Calculated properties

NbMo4 (space group C2/m) | r²SCAN | plasma frequency 7.67 eV | rms Fermi velocity 8.58 ×10⁵ m/s | resistivity times mean free path 7.56 ×10⁻¹⁶ Ω m² | lowest plasma frequency 7.55 eV | highest plasma frequency 7.81 eV | resistivity times mean free path along best axis 7.08 ×10⁻¹⁶ Ω m²
Cs2PbZn2Te4 (space group C2/m) | r2SCAN + spin-orbit coupling | valence spin splitting 0.00 meV | valence spin splitting coefficient α 0.00 eV Å | conduction spin splitting 0.00 meV | conduction spin splitting coefficient α 0.00 eV Å
Ba7CuAu4 (space group Cm) | r²SCAN | states at Fermi level with spin-orbit coupling 0.66 per eV per atom
tetragonal GaIr2CaSi (space group P4/nmm, tetragonal) | r²SCAN | field gradient Vzz (Ca) 1.56 ×10²¹ V/m² | field gradient's asymmetry (Ca) 0.00 | quadrupole coupling size (Ca) 1.54 MHz | highest NQR line (Ca) 0.330 MHz | field gradient Vzz (Ga) -2.04 ×10²¹ V/m² | field gradient's asymmetry (Ga) 0.00
monoclinic ZrTeS4 (space group P2/m, monoclinic) | r2SCAN+rVV10 | mean electron mass 0.56 m_e
cubic Li2O (lithium oxide) (space group Fm-3m, cubic) | HSE06 | calculated least direct gap 7.16 eV | calculated band gap with spin-orbit coupling 6.64 eV; vs expt.: band gap = 8.0 eV (single crystal)
Ti2FeCoIr2In2 (space group P-4m2) | r²SCAN | states at the Fermi level per eV per atom of its element (Ti 3d) 0.39 | states at the Fermi level per eV per atom of its element (Fe 3d) 1.33 | states at the Fermi level per eV per atom of its element (Co 3d) 0.30 | states at the Fermi level per eV per atom of its element (Ir 5d) 0.30 | states at the Fermi level per eV per atom of its element (In 5s) 0.023 | states at the Fermi level per eV per atom of its element (In 5p) 0.17
triclinic C10H12N2O4S (space group P-1, triclinic) | r2SCAN+rVV10 | bulk modulus 14 GPa
V6C3N (space group R3) | r²SCAN | calculated band gap 0.00 eV
orthorhombic Rh3Co3Nb2 (space group Pmmm, orthorhombic) | r²SCAN | colour CIELAB (L*) 85 | colour CIELAB (a*) -1 | colour CIELAB (b*) 0.00 | colour CIELAB (C*) 1
monoclinic EuCs2F5 (space group C2/m, monoclinic) | r²SCAN | distance to the next valence band of its spin 0.00 eV | distance to the valence top of the other spin 1.71 eV
orthorhombic CuBa2Ge3 (space group Fmmm, orthorhombic) | r²SCAN | plasma frequency 1.11 eV | rms Fermi velocity 3.06 ×10⁵ m/s | resistivity times mean free path 126 ×10⁻¹⁶ Ω m² | lowest plasma frequency 0.88 eV | highest plasma frequency 1.35 eV | resistivity times mean free path along best axis 95.5 ×10⁻¹⁶ Ω m²